Simulation summary

Ni3ZnN (Pm-3m) | r2SCAN | shear modulus: 76 GPa | elastic modulus (E): 204 GPa
trigonal Hf₆CN₂ (P3̄1m) | r2SCAN | shear modulus: 75 GPa | elastic modulus (E): 197 GPa
tetragonal MgZn₂Be₃Te₆ (I4̄2d) | r²SCAN+rVV10 | shear modulus: 29 GPa | elastic modulus (E): 73 GPa
rhombohedral TiNi₃Zn₄ (R3̄m) | PBEsol | shear modulus: 35 GPa | elastic modulus (E): 97 GPa
cubic BeSc₂Se₄ (Fd3̄m) | r2SCAN | shear modulus: 39 GPa | elastic modulus (E): 100 GPa
cubic SiO₂ (Ia3̄) | r2SCAN | shear modulus: 50 GPa | elastic modulus (E): 113 GPa; vs experimental value: SiO2 (amorphous): Young's modulus = 73.1 GPa (293 K); SiO2 (amorphous, silica glass): shear modulus = 31.2 GPa
Ti2CuGa5 (P4/mmm) | r2SCAN | shear modulus: 75 GPa | elastic modulus (E): 187 GPa
ScRu2Ga (Fm-3m) | r2SCAN | shear modulus: 72 GPa | elastic modulus (E): 192 GPa
monoclinic MnPd₃Zn₂ (P2/m) | r2SCAN | shear modulus: 60 GPa | elastic modulus (E): 158 GPa
TiMoCoSi2 (Imm2) | r2SCAN | shear modulus: 127 GPa | elastic modulus (E): 317 GPa
HfZr2PS4 (R-3m) | r2SCAN | shear modulus: 22 GPa | elastic modulus (E): 54 GPa
W4CoIr3 (Pmm2) | r2SCAN | shear modulus: 165 GPa | elastic modulus (E): 422 GPa